1. Ag: DFT-LDA (remark: doubtful) density of states within about 0.2 eV of the Fermi level 0.277 states/eV per atom
2. Sc2Nb2AuAg (Cm), (010) surface, 6.1 Å film: r²SCAN density of states within about 0.2 eV of the Fermi level 0.733 states/eV per atom
3. (010)-oriented TiZrSi4 surface (Amm2, no. 38), 5.4 Å film: r²SCAN density of states within about 0.2 eV of the Fermi level 0.745 states/eV per atom
4. ZrC, (001)-cut slab, about 9 Å thick, with V for the outermost Zr: GGA-PBEsol density of states within about 0.2 eV of the Fermi level 0.333 states/eV per atom
5. Co2LaGe2 (I4/mmm, no. 139): DFT-LDA density of states within about 0.2 eV of the Fermi level 0.956 states/eV per atom
6. (100)-oriented NbTaN surface (P4/nmm, no. 129), 7.9 Å film: GGA-PBE density of states within about 0.2 eV of the Fermi level 0.729 states/eV per atom
7. (110)-oriented InMg surface (P4/mmm, no. 123), 18.3 Å film: GGA-PBE density of states within about 0.2 eV of the Fermi level 0.422 states/eV per atom
8. (001)-oriented rutile RuO2 surface, 6.2 Å film: GGA-PBE density of states within about 0.2 eV of the Fermi level 0.608 states/eV per atom
9. L10 ZnPt: revPBE density of states within about 0.2 eV of the Fermi level 0.224 states/eV per atom, mean Fermi velocity 11.36 10⁵ m/s
10. RhAsI (P3m1), sheet, 1 layer: PBE+D3(BJ) density of states within about 0.2 eV of the Fermi level 0.712 states/eV per atom
11. (100)-oriented TiHfGeSi3 surface (C2, no. 5), 4.3 Å film: GGA-PBE density of states within about 0.2 eV of the Fermi level 0.612 states/eV per atom
12. (001)-oriented Cu2NbTi surface (P2/m, no. 10), 8.8 Å film: GGA-PBE density of states within about 0.2 eV of the Fermi level 1.141 states/eV per atom